Cu2TiCl6 (R3) was studied in r2SCAN+D3(BJ) (remark: doubtful), where its orientationally averaged effective hole mass (harmonic average) equals 1.472 m₀.
Within PBEsol+D3(BJ), Zn5CdS4Se2 (P3m1) is found to have an orientationally averaged effective hole mass (harmonic average) of 0.345 m₀.